According to ωB97M-V//ωB97X-D3(BJ), gaseous Cu(acac)(NH3) (name: (acetylacetonato)(ammine)copper) (remark: not checked against measurements; the ion is at best metastable; a dipole-bound anion wouldn't show in this basis) has an adiabatic electron affinity (the anion is in loosely held pieces) of -0.59 eV.
At the ωB97M-V//ωB97X-D3(BJ) level, gaseous WO2(OtBu) (name: (tert-butoxo)dioxotungsten) (remark: not checked against measurements) shows an adiabatic electron affinity of 2.08 eV.
At the ωB97M-V//ωB97X-D3(BJ) level, gaseous BMe(NSi2H6) (name: (disilylamido)(methyl)boron) (remark: not checked against measurements) shows an adiabatic electron affinity (the anion is rearranged) of 2.14 eV.
At the B2GP-PLYP-D3(BJ)//ωB97X-D3(BJ) level, gaseous SiMe2(nBu) (name: butyldimethylsilicon) shows an adiabatic electron affinity of 0.85 eV.
According to B2GP-PLYP-D3(BJ)//ωB97X-D3(BJ), gaseous AlH3(OMe2) (name: (dimethyl ether)trihydridoaluminium) (remark: not checked against measurements; the ion is at best metastable; a dipole-bound anion wouldn't show in this basis) has an adiabatic electron affinity (the anion is in loosely held pieces) of -0.53 eV.
According to ωB97M-V//ωB97X-D3(BJ), gaseous SiH2(CF3) (name: dihydrido(trifluoromethyl)silicon) has an adiabatic electron affinity of 2.30 eV.
According to ωB97M-V//ωB97X-D3(BJ), gaseous Cr(acac)3 (name: tris(acetylacetonato)chromium) (remark: not checked against measurements; a ground state's spin is unsure) has an adiabatic electron affinity of 0.41 eV and an anion vertical detachment energy of 2.03 eV.
According to ωB97M-V//ωB97X-D3(BJ), gaseous CH3CH2CH2CH2CH2CHNH2 (remark: not checked against measurements; the ion is at best metastable) has an adiabatic electron affinity of -0.29 eV.
According to r2SCAN-D4//ωB97X-D3(BJ), gaseous SiCp (name: (cyclopentadienyl)silicon) (remark: not checked against measurements; a ground state's spin is unsure) has an adiabatic electron affinity (the anion is rearranged) of 0.61 eV and an anion vertical detachment energy (the anion is rearranged) of 1.35 eV.
At the r2SCAN-D4//ωB97X-D3(BJ) level, gaseous SiH2(C2H4) (name: (ethylene)dihydridosilicon) (remark: not checked against measurements; the ion is at best metastable) shows an adiabatic electron affinity (the anion is rearranged) of -0.32 eV and an anion vertical detachment energy (the anion is rearranged) of 1.19 eV.
According to PBE0-D3(BJ)//ωB97X-D3(BJ), gaseous Mn(OAc)2 (name: bis(acetato)manganese) (remark: not checked against measurements; a ground state's spin is unsure) has an adiabatic electron affinity of 0.33 eV and an anion vertical detachment energy of 1.49 eV.
At the B2GP-PLYP-D3(BJ)//ωB97X-D3(BJ) level, gaseous CHCl2Br (name: bromodichloromethane) (remark: not checked against measurements) shows an adiabatic electron affinity (the anion is in loosely held pieces) of 1.30 eV and an anion vertical detachment energy (the anion is in loosely held pieces) of 3.79 eV.
At the r2SCAN-D4//ωB97X-D3(BJ) level, gaseous RhCp(chd) (name: (1,3-cyclohexadiene)(cyclopentadienyl)rhodium) (remark: not checked against measurements; the ion is at best metastable) shows an adiabatic electron affinity (the anion is rearranged) of -0.26 eV and an anion vertical detachment energy (the anion is rearranged) of 1.46 eV.
At the ωB97M-V//ωB97X-D3(BJ) level, gaseous Zr(NHMe)(OMe)3 (name: trimethoxo(methylamido)zirconium) (remark: not checked against measurements; the ion is at best metastable) shows an adiabatic electron affinity of -0.48 eV and an anion vertical detachment energy of 0.56 eV.
At the ωB97M-V//ωB97X-D3(BJ) level, gaseous BMeCl2 (name: dichloro(methyl)borane) (remark: not checked against measurements; the ion is at best metastable) shows an adiabatic electron affinity of -0.05 eV and an anion vertical detachment energy of 1.04 eV.
At the ωB97M-V//ωB97X-D3(BJ) level, gaseous HfCl3(NMe3) (name: trichloro(trimethylamine)hafnium) (remark: not checked against measurements) shows an adiabatic electron affinity of 0.60 eV.